compound & symmetry & system & method & remark & result \\
\hline
ordered Sn$_{0.5}$Si$_{2.5}$N$_4$ & Pm, monoclinic & neutral N vacancy defect (site 4 of 8), 28-atom supercell, elemental reference states & MACE-MPA-0 (machine-learned potential) & - & formation energy 0.93 eV \\
ordered Hf$_{0.75}$Zr$_{0.25}$Cl$_2$ & Cm, monoclinic & - & rVV10 & - & calculated band gap 0.73 eV \\
AgInO8SSe & Cm & - & DFT-PBEsol & doubtful & hole mass (harmonic mean over directions) 3.598 m_e \\
La$_2$Co$_4$Ge$_3$As & P4mm, tetragonal & - & DFT-r2SCAN & - & lattice constant a 4.156 Å; lattice constant c 9.973 Å \\
Pt6Cu5Al & Cmmm & (010) surface, 11.7 Å film & DFT-r2SCAN & - & surface energy 1.95 J/m² \\
(100)-oriented Ga$_3$Al$_2$N$_2$P$_3$ surface & I$\bar{4}$m2, tetragonal & 5.4-Å-thick slab & DFT-PBEsol & - & work function 4.80 eV \\
CsAlBiH & P3m1, trigonal & - & SevenNet-l3i5 (machine-learned potential) & - & shear modulus (Hill average) 7.21 GPa; Young's modulus (Hill average) 18.36 GPa; elastic constant C11 25.94 GPa; elastic constant C12 12.88 GPa; elastic constant C13 5.25 GPa; elastic constant C33 24.61 GPa \\
(11$\bar{2}$0)-oriented YScPd$_4$Sn$_2$ surface & R$\bar{3}$m, rhombohedral & 9.3-Å-thick slab & DFT (LDA) & - & density of states within about 0.2 eV of the Fermi level 0.597 states/eV per atom \\
(10$\bar{1}$0)-oriented La$_4$AgZn$_2$Al surface & R$\bar{3}$m, rhombohedral & 4.6-Å-thick slab & mBEEF & - & calculated band gap 0.00 eV \\
Sn$_5$Ge$_7$ & P$\bar{4}$m2, tetragonal & Ge-site B (site 4 of 4), substituted fraction x = 1/14 & DFT-HSE06 & doubtful: it includes the strain energy of another functional's geometry & substitution energy 1.21 eV \\
Hf$_4$ZrSe$_8$Te$_2$ & - & neutral Zr on the Hf site (site 2 of 4) in a sheet, supercell size: 30 atoms & DFT (LDA) & doubtful: the cell may not be fully relaxed & ionization energy 5.31 eV \\
(110)-oriented La$_2$STe$_2$ surface & Cmc2$_1$, orthorhombic & 8.7-Å-thick slab & DFT-HSE06 & - & mean distance to the nearest neighbour 2.878 Å; distance between the film's outermost nuclei 8.442 Å; shortest distance between two atoms 2.644 Å \\
Ba4Si2Te5S3 & P1 & - & SCAN & doubtful: it includes the strain energy of another functional's geometry & formation energy -1.47 eV per atom \\
HfTi$_4$C$_2$N$_3$ & C2/m, monoclinic & - & DFT-PBEsol & - & elastic Debye temperature 800.9 K \\
Ag$_2$Cu$_3$Al$_8$ & Cmmm, orthorhombic & Ag-site Zn, substituted fraction x = 1/4 & r²SCAN+D3(BJ)-ATM & - & substitution energy 0.19 eV \\
NaLaOsH$_6$ & F$\bar{4}$3m, cubic & Na-site Ca, substituted fraction x = 1/8 & DFT-HSE06 & doubtful & net spin moment of the cell 0.250 μB; largest spin moment on one atom 0.016 μB \\
(010)-oriented β-SrHN surface & - & 9.7-Å-thick slab & HSE12 & doubtful: it includes the strain energy of another functional's geometry & surface energy 0.82 J/m² \\
InGaLu$_2$O$_6$ & C2/m, monoclinic & - & DFT-HSE06 & - & energy of mixing from GaLuO3 and InLuO3 in the Cmcm structure 12.29 meV/atom \\
Hf$_4$MoPd & P4/mmm, tetragonal & Hf-site Y (next to 9 Hf, 1 Mo and 4 Pd), substituted fraction x = 1/16 & OFR2 & doubtful: it includes the strain energy of another functional's geometry & substitution energy 0.38 eV \\
Fr$_2$GeP$_2$ & Ibam, orthorhombic & neutral Ge on the P site, supercell size: 30 atoms & CAM-B3LYP & - & calculated widest gap near the Fermi level 3.681 eV; calculated gap between filled and empty levels 3.681 eV; net spin moment of the cell 1 μB; largest spin moment on one atom 0.312 μB \\
H-phase Ti$_2$AlN & - & Al-site Co, substituted fraction x = 1/8 & DFT-r2SCAN & - & density of states within about 0.4 eV of the Fermi level 0.456 states/eV per atom \\
(10$\bar{1}$0)-oriented Sn$_2$NiF$_6$ surface & P$\bar{3}$, trigonal & 5.1-Å-thick slab & DFT-PBEsol & - & magnetic moment 0.22 μB per atom \\
Al$_2$PBi & I$\bar{4}$2d, tetragonal & - & WC & - & formation energy -0.21 eV per atom \\
Y$_2$CoNi$_3$Ge$_4$ & P$\bar{4}$m2, tetragonal & - & DFT-r2SCAN & - & lattice constant a 4.045 Å; lattice constant c 9.621 Å; density 7.420 g/cm³; mean distance to the nearest neighbour 2.503 Å; mean distance from Ge to its 4 nearest neighbours 2.364 Å \\
(110)-oriented MgNbCo$_2$ surface & P4/mmm, tetragonal & 8.6-Å-thick slab & DFT-r2SCAN & doubtful: it includes the strain energy of another functional's geometry & surface energy 2.07 J/m² \\
Mg$_3$Cd$_2$HgS$_6$ & Cm, monoclinic & neutral Cd vacancy defect (site 2 of 2), 36-atom supercell, elemental reference states & DFT-PBEsol & - & formation energy 4.31 eV \\
(110)-oriented GaNbO$_4$ surface & I4$_1$md, tetragonal & 9.3-Å-thick slab & DFT-r2SCAN & - & surface energy 0.96 J/m² \\
Ba$_2$LaTaO$_6$ & R$\bar{3}$, rhombohedral & Ta-site Mn, substituted fraction x = 1/4 & PBEsol+SOC & - & net spin moment of the cell 2.042 μB; largest spin moment on one atom 2.089 μB; largest orbital moment on one atom, in size 0.087 μB \\
Hf$_3$Ir$_3$Co$_3$Al$_2$In & Imm2, orthorhombic & - & vdW-DF2 & doubtful: it includes the strain energy of another functional's geometry & energy of mixing from HfIrCoAl and HfIrCoIn in the F-43m structure 3.641 meV/atom \\
TiCu$_2$Al & Fm$\bar{3}$m, cubic & Al-site Au, substituted fraction x = 1/8 & DFT-HSE06 & - & substitution energy 0.31 eV \\
Cu$_4$MnTe$_4$ & I$\bar{4}$2m, tetragonal & Mn-site Re, substituted fraction x = 1/4 & DFT-r2SCAN & - & substitution energy 2.26 eV \\
TaWS3Se & Pm & sheet, 1 layer & HSE06+D3(BJ) & doubtful & work function 5.71 eV \\